Simulation summary

Within DFT (PBE), trigonal Cd$_{2}$MgO$_{4}$Zn in P3m1 ((10$\bar{1}$0)-plane biaxial strain: +2.4%) is found to have a volume per atom of 15 A^3/atom.